| compound | space group | method | theoretical band gap [eV] |
|---|---|---|---|
| KZr3O2N2 | No. 186 | PBEsol | 0.00 |
| KIn3Cl4 (potassium indium chloride) | No. 160 | G0W0 with spin-orbit coupling | 2.85 |